Simulation summary

Formula	Case	Functional	Density [g/cm³]	Mean distance to the nearest neighbour [Å]	Shortest distance from Mo to its first shell of neighbours [Å]	Longest distance from Mo to its first shell of neighbours [Å]	Mean transverse strain [%]	experiment
Mo	+2.4% [001] uniaxial strain	r²SCAN	10.03	2.743	2.743	2.743	-0.546	unstrained Mo (Im-3m): density = 10.3 g/cm³ (drawn)